Calculations on a Be₂MgP₂(101̄1) slab (P3̄m1) (d_slab = 14.0 Å) with DFT (PBEsol) yield an electron affinity of 3.35 eV.